Computed values

| formula | symmetry | case | method | remark | result |
|---|---|---|---|---|---|
| amorphous 1:4:1 indium-gallium-zinc oxide | - | 15 O atoms (those within 4 Å of the defect) at an O vacancy (charge 0; the missing O was bonded to 2 Ga; nearest metals Ga at 1.7 Å, Ga at 1.7 Å, Zn at 2.7 Å, Ga at 2.9 Å and Zn at 3.1 Å) | DFT (r2SCAN) | not checked against measurements; a learned potential made the glass | site-averaged initial-state O 1s CLBE shift relative to the same sites without the defect 0.07 eV |
| free-standing (101) slab of polar orthorhombic (Pca21) HfO$_2$ with 8 cation layers | - | polar axis c, with 2 × (F⁻ added on the positive face and O replaced by F on the negative face) per 36 Å² cell | one-shot HSE06 on r2SCAN+rVV10 orbitals and geometries | not checked against measurements; it may have no barrier to the lower form; only metastable; the k-mesh can miss a band edge | depth of the bulk conduction band minimum below the vacuum level of the positive polar face 2.50 eV; electron affinity χ of the negatively poled surface, referenced to the bulk conduction band minimum 1.98 eV |
| zircon-type ZrSiO$_4$ | - | phosphorus–yttrium complex (P$_\text{Si}$–Y$_\text{Zr}$), charge +1, spin 1/2, about Cs symmetry, nucleus: O with 1 Si at 1.63 Å and 2 Zr at 2.15 to 2.27 Å, 2.72 Å from the atom with the most spin, mean of 2 alike | DD-PBE0 on HSE06 geometries | - | ¹⁷O Fermi contact term -4.42 MHz; A$_{dip}$(¹⁷O) (A∥ = A$_{iso}$ + 2A_dip) -6.24 MHz; electric quadrupole interaction constant eQV_zz/h of O-17 -2.52 MHz; Voronoi atomic spin population ρ 0.034 electrons |
| Ge-substituted In$_2$O$_3$ (Ia-3, 1.56% of In atoms replaced, dopant density 4.8×10²⁰ cm⁻³) | - | periodic array of neutral dopants, site beside 6 O, at the undoped r2SCAN lattice, site symmetry -3, no spin-orbit coupling | DFT (r2SCAN) | the same calculation in HSE06 missed its lab check; another form is close in energy, and other methods may prefer it | Fermi level relative to the valence band maximum 2.441 eV; increase in the optical gap ΔE$_g$,opt 0.803 eV; optical (conductivity) effective mass of electrons 0.329 m0; unscreened plasma energy ħω_p 1.41 eV |
| gas-phase oxidative-addition TS for Mo(C$_6$H$_6$)(CO)$_2$ + HCl → MoH(C$_6$H$_6$)Cl(CO)$_2$ | - | singlet path | ωB97X-D3(BJ) | - | imaginary frequency magnitude 394 cm^-1; Hirshfeld partial charge summed over the first reactant's atoms 0.09 e |
| one Ne atom on free-standing graphene with a trivacancy | - | - | rev-vdW-DF2 on r2SCAN+rVV10 geometries | r2SCAN+rVV10 missed its lab check on the few such cases measured | E(physisorbed system) − E(clean surface) − E(free adsorbate) -0.040 eV |
| fluorinated wurtzite ZnO(10$\bar{1}$0) with 11.9 F per nm² | - | N atom (bonded to 2 C and Si, and to Zn of the surface) of intact adsorbed SiMe3(NMe2), coverage 0.75 per nm² | PBEsol ΔSCF on r2SCAN+rVV10 geometries | not checked against measurements; the surface is metastable, as it has a lower form; a bond of the surface opens | N 1s binding energy shift vs. N bound to 2 C and Si in gas-phase DMATMS 2.23 eV |
| Co | P6$_3$/mmc | phosphorus solute on a cobalt site at an edge ⟨a⟩ dislocation on the basal plane, Burgers vector 1/3⟨11-20⟩, line along ⟨1-100⟩, glide plane (0001), one defect per 8.7 Å of line | RPBE | - | d$_{NN}$(P) in the bulk 2.50 angstrom; net charge on the phosphorus atom from Löwdin population analysis, in the bulk -0.54 e; Hirshfeld magnetic moment of P in the bulk 0.06 μ_B |
| NbN | P$\bar{6}$m2 | sodium diffusing by the vacancy mechanism, on Nb's site, paired with a vacancy of Nb | optB86b-vdW on r2SCAN geometries | not checked against measurements; a structure wasn't relaxed in its final electronic state; activation energies built on it missed their lab check | in-plane migration barrier, (001) plane 2.58 eV; upper bound on the migration barrier for three-dimensional diffusion 3.74 eV; E$_{saddle}$,max (solute hops) − E$_{min}$ (solute–vacancy pair) 0.69 eV |
| CdTe | - | antimony substitutional on cadmium, net spin 0 μB at charge +1 and 1 μB at charge 0 | DD-r2SCAN | from an extrapolated curve; such values missed their lab check | E$_{rel}$ (q = 0, from the q = +1 geometry) 0.78 eV |
| amorphous InZnO_x (In/Zn = 2/1) | - | In atom (bonded to 5 O; 3.43 Å from the defect) at an O vacancy holding one H (charge +1; as H on metal; the missing O was bonded to 3 In; nearest metals In at 2.0 Å, In at 2.3 Å, In at 3.4 Å, In at 3.6 Å and In at 3.8 Å) | DFT (r2SCAN) | not checked against measurements; a learned potential made the glass; without the cell's charged background, about 0.2 eV higher per unit of positive charge; with the core hole its sign may differ | ΔE$_B$(In 1s, initial state) with respect to the pristine-film In average -0.18 eV; change in the atom's initial-state In 1s binding energy on introducing the defect -0.07 eV |
| Zr replacing Al at the (211) twin in θ CuAl$_2$ | - | one solute atom per 0.74 nm² | DFT (PBEsol) | not checked against measurements | solute-induced change in the work of separation per solute atom in the Rice-Wang model, solute staying where cleavage leaves it (negative = embrittling) 1.12 eV |
| β-Ga$_2$O$_3$ | C2/m | hafnium–indium complex (Hf$_\text{Ga}$–In$_\text{Ga}$), charge +1, on the Ga site with 6 O at 1.94 to 2.07 Å, atom: In with 6 O at 2.06 to 2.23 Å, part of the defect | PBEsol ΔSCF on r2SCAN geometries | such values missed their lab check, which had only other elements | In 3d binding energy minus that of indium substituting for gallium in charge state 0 0.41 eV |
| amorphous GaZnO_x (Ga/Zn = 1/2) | - | Zn atom (bonded to 4 O; 3.96 Å from the defect) at an O vacancy (charge +2; the missing O was bonded to 1 Ga and 3 Zn; nearest metals Zn at 2.5 Å, Zn at 2.7 Å, Zn at 2.8 Å, Zn at 2.9 Å and Ga at 3.0 Å) | LAK on r2SCAN geometries | such values missed their lab check; a learned potential made the glass; includes a lasting rearrangement of the glass | ⁶⁷Zn NQCC (C_Q) -18.5 MHz |
| shorted metal-ferroelectric-metal structure of Pca2_1 ZrO$_2$(001) with Ti-terminated TiC(111) as top and bottom electrodes | - | 8 cation planes thick, rock-salt TiC strained to fit the film, abrupt single-domain model, polarization counted from cubic fluorite | r2SCAN+rVV10 | not checked against measurements; the film became distorted at an interface | fraction of the bulk out-of-plane polarization retained at the center of the film 98 % |
| aqueous reaction H2O2 + H16GeO2Si9 (SMILES [OH][Ge]1([OH])[SiH]2[SiH2][SiH]3[SiH2][SiH]([SiH2]2)[SiH2][SiH]1[SiH2]3) → H2O + H16GeO3Si9 (SMILES [OH][Ge]1([OH])[O][SiH]2[SiH2][SiH]3[SiH2][SiH]([SiH2]2)[SiH2][SiH]1[SiH2]3) | - | undissociated molecules at 1 mol/L in pure water, no explicit solvent | PBE0-D3(BJ)/SMD//B3LYP-D4 | checked against only a few measurements | change in Gibbs energy on reaction at 25 °C -410.4 kJ/mol |
| first transition state in the aqueous oxidation of the Ge-Si bond of GeH2(OH)-SiH3 (a cluster model of SiGe) by H2O2 with F⁻ | - | 3 further explicit waters, etchant at 1 mol/L, its parts already together, multistep oxidation; at this point: Si-O forms and 2 H transfers | ωB97M-V/SMD//B3LYP-D4 | - | Ge-Si WBO (bond to leaving group) 0.97; IAO charge on the central Ge atom 0.63 e; intrinsic atomic orbital (IAO) charge of the departing silicon 0.48 e |
| amorphous 10:1:1 indium-gallium-zinc oxide | - | In atom (bonded to 5 O and 1 H; to 6 O without the defect; 2.32 Å from the defect) at an O vacancy holding one H (charge +1; as H on metal; the missing O was bonded to 2 In and 1 Ga; nearest metals Ga at 2.0 Å, In at 2.3 Å, In at 2.7 Å, Zn at 3.7 Å and Ga at 3.8 Å) | HSE06 on r2SCAN geometries | such values missed their lab check, which had only other elements; a learned potential made the glass | C_Q (e²qQ/h) of ¹¹⁵In 361 MHz |
| bare Cu(111) | - | C atom (bonded to 2 H and 2 C; one of 2 alike) of intact adsorbed tricarbonyl(1,3-cyclohexadiene)ruthenium, coverage 1.14 per nm² | r2SCAN+rVV10 | partly dissociated, with a bond stretched by over 18%; at best metastable, as a reacted form is lower | height relative to the topmost heavy atom of the surface before adsorption 4.2 angstrom |
| amorphous GaZnO_x (Ga/Zn = 1/1) | - | O atom (bonded to 3 Ga; 3.84 Å from the defect) at interstitial H (charge -1; as H on metal; nearest metals Zn at 1.7 Å, Ga at 1.8 Å, Zn at 3.1 Å, Zn at 3.2 Å and Ga at 3.2 Å) | DFT (r2SCAN) | such values missed their lab check; a learned potential made the glass; usually not the lowest form at this charge | ¹⁷O quadrupolar coupling constant C_Q 5.16 MHz; electric-field-gradient (EFG) asymmetry η 0.36 |
| O vacancy near the Si(001)/SiO$_2$ boundary (model no. 3) | - | 5.7 Å into the amorphous SiO2 from interface 1, total charge 0, reaction: Si-Si + a free H atom → Si• + H-Si, or a bridge of H | r2SCAN+rVV10 | one path at one site in one model; the start is hardly a minimum; not checked against measurements | E$_{initial}$ (ref. neutral site + isolated H atom) -0.16 eV |
| α-cristobalite SiO$_2$(101) surface with 4.9 OCH$_3$ groups per nm² | - | etch step (*O)3Si(OCH3) + HCl(g) → (*O)2SiCl(OCH3) + *OH (HCl breaking the Si-O back bond), 1.63 nm² cell | r2SCAN+rVV10 | - | Si-Cl distance at the transition state (a bond that the reaction forms) 2.22 Å; O-H distance at the transition state (a bond that the reaction forms) 0.98 Å; scissile Cl–H bond length in the transition structure 2.07 angstrom; scissile Si–O bond length in the transition structure 2.04 angstrom |
| Cl added to a Ga dangling bond backed by two As and one O, near the interface between Al$_2$O$_3$ and the cation-terminated (001) face of In$_{0.5}$Ga$_{0.5}$As | - | 0.3 Å into the In0.5Ga0.5As from interface 2, the lower cation-terminated (001) face of In0.5Ga0.5As against Al2O3 | HISS | one site in one model; the site was built around H, so may be tight; a lower structure may be missing; the passivant also bonds to other atoms; not checked against measurements | passivation reaction energy relative to Cl$_2$ molecules, with the Fermi level at In$_{0.5}$Ga$_{0.5}$As midgap (negative if exothermic) -1.82 eV; passivation energy E$_{pass}$ (HCl in, 1/2 H$_2$ out, negative = exothermic) at midgap Fermi level of In$_{0.5}$Ga$_{0.5}$As -0.80 eV |
| HfZrO4 | Pc | Sr on Hf's site, polar orthorhombic phase, Hf and Zr in alternate (001) planes, charge -1, spin 1/2, about C1 symmetry, nucleus: Hf with 7 O at 2.04 to 2.25 Å, 3.15 Å from the atom with the most spin | hybrid DFT (HSE06) | this charge is never the stable one | Voronoi atomic spin population ρ -0.004 electrons; d contribution to the site's PAW-sphere spin magnetisation -0.004 electrons |
| reactant complex of the gas-phase protolysis Rh(EtCp)(cod) + HCOOH → Rh(HCOO)(cod) + EtCpH | - | singlet; EtCpH: 1-ethylcyclopentadiene, cod: 1,5-cyclooctadiene | ωB97X-D3(BJ) | - | entropy relative to the separated reactants at 298 K and 1 bar -165.1 J/(mol K); Hirshfeld partial charge summed over the first reactant's atoms 0.04 e |
| SiBr$_2$ on the Sc/Si-terminated ScSi(010) surface (c < a < b setting) | - | - | detailed balance with unit sticking on RPBE//rev-vdW-DF2 | the same calculation in rev-vdW-DF2 missed its lab check on binding energies | log10 k$_{des}$ (s⁻¹) at 200 °C -9.8; log10 k$_{des}$ (s⁻¹) at 300 °C -5.3; log10 k$_{des}$ (s⁻¹) at 400 °C -2.1 |
| 3-atom Nb cluster on the bare α-Al$_2$O$_3$(0001) surface | - | lowest form found, unreacted with the surface | rev-vdW-DF2 | the same calculation in r2SCAN+rVV10 missed its lab check; a much lower form may have been missed; the heaped form may be barely stable, or a saddle | cluster binding energy per atom vs. separated adatoms on the surface (positive = bound) 1.57 eV; E_(N−1) + E$_1$ − E$_N$ (adsorbed clusters and isolated adatom) 2.96 eV; excess energy per atom relative to the bulk metal 2.32 eV |
| amorphous In-Ga-Zn oxide (In:Ga:Zn = 2:1:2) | - | O atom (bonded to 2 Ga and 1 Zn; 2.12 Å from the defect) at an O vacancy holding two H (charge +2; as one H on metal and a hydroxyl; the missing O was bonded to 2 In and 1 Zn; nearest metals In at 1.8 Å, Zn at 2.5 Å, Zn at 2.7 Å, In at 2.8 Å and Zn at 3.2 Å) | HSE06 on r2SCAN geometries | such values missed their lab check; a learned potential made the glass; the structure isn't a minimum in HSE06; includes a lasting rearrangement of the glass | ¹⁷O quadrupolar coupling constant C_Q 4.72 MHz |
| hexagonal La$_2$O$_3$ with a bare (0001) surface | - | O atom (bonded to H and C, and to La of the surface) of intact adsorbed acetic acid, coverage 0.83 per nm² | r2SCAN ΔSCF on r2SCAN+rVV10 geometries | its lab check passed, but had no case like this; at best metastable, as a reacted form is lower; a little less sure, as it converged slowly | O 1s binding energy (referenced to the vacuum level of the adsorbate-free surface, calibrated to one measured line) 536.95 eV |
| amorphous In-Ga-Zn oxide (In:Ga:Zn = 3:2:1) | - | Zn atom (bonded to 4 O; 4.00 Å from the defect) at an O vacancy holding one H (charge +1; as H on metal; the missing O was bonded to 2 In, 1 Ga and 1 Zn; nearest metals Ga at 1.8 Å, Zn at 2.1 Å, In at 2.2 Å, In at 2.5 Å and In at 3.4 Å) | LAK on r2SCAN geometries | such values missed their lab check; a learned potential made the glass | ⁶⁷Zn NQCC (C_Q) 22.1 MHz |
| amorphous In-Ga-Zn oxide (In:Ga:Zn = 3:1:1) | - | O vacancy (charge +2) | DFT (r2SCAN) | not checked against measurements; a learned potential made the glass; without the cell's charged background, about 0.2 eV higher per unit of positive charge; with the core hole its sign may differ; some sites aren't minima in HSE06; some sites include a lasting rearrangement of the glass | initial-state ΔE$_B$(O 1s) (mean for the defect's O neighbors within 4 Å, referenced to the same atoms in the defect-free cell, averaged over 34 sites) 0.21 eV; initial-state chemical shift of the O 1s binding energy (average for neighbouring O atoms up to 4 Å from the defect, relative to their own defect-free values, lower end of the range over 34 sites) -0.02 eV; initial-state O 1s binding energy shift (averaged over O atoms within 4 Å of the defect, relative to the same atoms in the defect-free structure, maximum of 34 sites) 0.42 eV |
| zinc-blende BP | - | sodium substitutional on boron, charge +1, 1 unpaired electron, Na relaxed off the site, no free-carrier scattering, 1e20 defects/cm³ | r2SCAN + T-matrix and Boltzmann transport | this method missed its lab check on dopants that give free carriers; leaves out scattering by the defect's spin or reorientation; rough, as its spin state depends on the k-points; rough, as an atom is too loosely held to be harmonic; its structure depends on the supercell's size | ⟨τ$_{ph}$-def⁻¹⟩ at 1.5 THz (IFC perturbation only) 18 ns⁻¹; ⟨τ$_{ph}$-def⁻¹⟩ at 2 THz (IFC perturbation only) 12 ns⁻¹; ⟨τ$_{ph}$-def⁻¹⟩ at 3 THz (IFC perturbation only) 110 ns⁻¹; ⟨τ$_{ph}$-def⁻¹⟩ at 4 THz (IFC perturbation only) 23 ns⁻¹; ⟨τ$_{ph}$-def⁻¹⟩ at 6 THz (IFC perturbation only) 97 ns⁻¹; ⟨τ$_{ph}$-def⁻¹⟩ at 8 THz (IFC perturbation only) 130 ns⁻¹ |